Simulation summary

Formula	Space group	System	Functional	Remark	Result	lab value
tetragonal K₂TeBr₆	I4/m, tetragonal	-	DFT (r2SCAN)	doubtful	m_h* (harmonic average over directions) 1.976 m₀	-
monoclinic Au₂N₂C₂SO	Pm, monoclinic	-	DFT (LDA)	doubtful	m_h* (harmonic average over directions) 1.902 m₀	-
Sr2HfTiO6	I4/m	-	DFT (r2SCAN)	doubtful	m_h* (harmonic average over directions) 1.753 m₀	-
tetragonal PbSr₄S₅	I4/m, tetragonal	-	DFT-PBEsol	-	m_h* (harmonic average over directions) 0.407 m₀	-
trigonal Pb₂CaBa₃O₈	P3̄m1, trigonal	-	HLE17	doubtful	m_h* (harmonic average over directions) 1.518 m₀	-
MgHg3Te4	P-4m2	-	DFT (r2SCAN)	doubtful: the gap is so narrow that the bands may be inverted	m_h* (harmonic average over directions) 0.067 m₀	-
orthorhombic LuCa₃NP₂	Immm, orthorhombic	-	DFT-PBEsol	doubtful: the gap is so narrow that the bands may be inverted	m_h* (harmonic average over directions) 0.245 m₀	-
tetragonal NiCs₂BrCl₅	I4mm, tetragonal	biaxially strained by +1.2% in the (001) plane	DFT (r2SCAN)	doubtful	m_h* (harmonic average over directions) 1.693 m₀	-
Ga2Al4P3Sb3	P-4m2	-1.2% biaxial strain in the (001) plane	DFT-PBEsol	-	m_h* (harmonic average over directions) 0.182 m₀; E_strain 2.383 meV per atom; direction-averaged in-plane stress σ_ip (positive for tension) -1.286 GPa	-
tetragonal CFN	P4/nmm, tetragonal	-	OFR2	doubtful	m_h* (harmonic average over directions) 2.826 m₀	-
Cd5ZnSTe5	Pmm2	-	WC	-	m_h* (harmonic average over directions) 0.151 m₀	-
monoclinic WCuCa₂O₆	C2/m, monoclinic	-	DFT (r2SCAN)	doubtful	m_h* (harmonic average over directions) 0.925 m₀	-
15R-SiC	-	uniaxially strained by +0.8% along [11̄00]	GFN1-xTB (tight binding)	-	m_h* (harmonic average over directions) 1.094 m₀; E_strain 0.788 meV per atom; uniaxial normal stress (compression negative) 2.795 GPa	unstrained SiC (6H, P63mc): hole mass 1 m_e (single overall value)
AlS	P63/mmc	-	rev-vdW-DF2	-	m_h* (harmonic average over directions) 0.601 m₀	-
trigonal RhSrO₆Br	P312, trigonal	-	MS2	-	m_h* (harmonic average over directions) 2.158 m₀	-
orthorhombic In₂O₃	Cmc2₁, orthorhombic	biaxially strained by -3% in the (001) plane	HSEsol	doubtful	m_h* (harmonic average over directions) 2.363 m₀	-
trigonal Al₂YScO₆	P3̄m1, trigonal	-	DFT-PBEsol	-	m_h* (harmonic average over directions) 1.143 m₀; G_VRH 94.38 GPa; modulus of elasticity (Hill average) 243.8 GPa; C11 292.2 GPa; C12 134.6 GPa	-
calcite-type InBO₃	-	-	DFT (r2SCAN)	-	m_h* (harmonic average over directions) 1.566 m₀	-
rhombohedral ordered Mg₀.₂₅Cd₀.₇₅Se	R3m, rhombohedral	-	DFT-PBEsol	-	m_h* (harmonic average over directions) 0.220 m₀	-
Rb2PdH6	Fm-3m	+1% biaxial strain in the (001) plane, other dimensions held	MGGAC	doubtful	m_h* (harmonic average over directions) 4.661 m₀	-
monoclinic ordered GeS₀.₂₅Se₀.₇₅	Pm, monoclinic	uniaxially strained by +2% along [010]	mBJ	doubtful	m_h* (harmonic average over directions) 1.389 m₀	-
trigonal HfBaAs₂O₈	P3̄m1, trigonal	in the BaHfP₂O₈ lattice	DFT (LDA)	doubtful	m_h* (harmonic average over directions) 3.148 m₀	-
B8 MgTe	-	+4.5% biaxial (0001) strain at constant perpendicular cell length	LDA (VWN)	-	m_h* (harmonic average over directions) 0.209 m₀	-
C10H10O4S2	P-1	at 6 GPa	r2SCAN+D3(BJ)	-	m_h* (harmonic average over directions) 1.051 m₀	-
triclinic C₆H₆AlIO₂	P1̄, triclinic	-	HSE06+D3	doubtful	m_h* (harmonic average over directions) 3.846 m₀	-
monoclinic C₂As₂F₁₂N₂Te₄	P2₁/c, monoclinic	-	rVV10	doubtful	m_h* (harmonic average over directions) 3.242 m₀	-
monoclinic C₄H₄N₈	P2₁/c, monoclinic	-	r2SCAN+D3(BJ)	doubtful	m_h* (harmonic average over directions) 3.195 m₀	-
monoclinic Bi₇SbTe₁₂	Pm, monoclinic	-	r2SCAN+rVV10	-	m_h* (harmonic average over directions) 0.365 m₀	-
orthorhombic Zn₅MgO₆	C222, orthorhombic	biaxially strained by +0.8% in the (010) plane	DFT (r2SCAN)	-	m_h* (harmonic average over directions) 0.694 m₀; E_strain 0.463 meV per atom; direction-averaged in-plane stress σ_ip (positive for tension) 0.789 GPa	-
orthorhombic SbNO	I2₁2₁2₁, orthorhombic	uniaxially strained by -3% along [001]	DFT-PBEsol	-	m_h* (harmonic average over directions) 2.589 m₀; E_strain 0.723 meV per atom; uniaxial normal stress (compression negative) -0.381 GPa	-
tetragonal In₂AgLiSe₄	I4̄, tetragonal	-	DFT (r2SCAN)	-	m_h* (harmonic average over directions) 0.452 m₀; G_VRH 14.23 GPa; modulus of elasticity (Hill average) 38.24 GPa; C11 51.14 GPa; C12 33.65 GPa	-
tetragonal BiYbO₄	I4₁/amd, tetragonal	-	DFT-PBEsol	4f levels left out	m_h* (harmonic average over directions) 1.364 m₀	-